1. ScHf3Pt2, (110) slab, thickness ≈ 8 Å, indices referred to the ordered cell, Ti substituted for the outermost Sc: hybrid DFT (HSE06) work function 3.6 eV
2. Sc3Ni3LiZn2Al3 in Imm2, No. 44: r²SCAN+rVV10 formation energy -0.5 eV per atom
3. Ni7Sn in Fm-3m, neutral Ni-on-Sn antisite, 32-atom cell, Sn-rich: DFT-PBEsol formation energy 0.7 eV
4. CdSnSCl2 in Cmcm, No. 63: DFT (LDA) (remark: doubtful: it includes the strain energy of another functional's geometry) formation energy -1.0 eV per atom